Computed values

| formula | space group | functional | rigidity modulus μ of the isotropic aggregate [GPa] | polycrystalline elastic modulus E [GPa] | Poisson coefficient ν in the isotropic approximation | stiffness matrix element C11 [GPa] | stiffness matrix element C12 [GPa] | stiffness matrix element C13 [GPa] |
|---|---|---|---|---|---|---|---|---|
| C15 ZrCr2 | Fd-3m | OFR2 | 60.3 | 164 | 0.360 | 268 | 158 | 158 |